Computed values

[DFT-r2SCAN] Ruddlesden–Popper K₂Eu₂Ti₃O₁₀: largest atomic moment = 6.16 μB, magnetisation = 0.64 T, size of the spin polarisation at Fermi level = 100 %, lead of parallel spins over the best other order = 19 meV per magnetic atom
[r2SCAN+U+rVV10] FeMoCl₆ in R3̄: largest atomic moment = 4.01 μB, magnetisation = 0.13 T, lead of parallel spins over the best other order = -123.4 meV per magnetic atom
[r2SCAN+U] NaAlVO₄ in Cmc2₁: largest atomic moment = 0.72 μB, magnetisation = 0.00 T, lead of parallel spins over the best other order = -33.8 meV per magnetic atom
[r2SCAN+U] Mg₂Cr₃O₈ in P6₃mc: largest atomic moment = 1.78 μB, magnetisation = 0.52 T, lead of parallel spins over the best other order = 1 meV per magnetic atom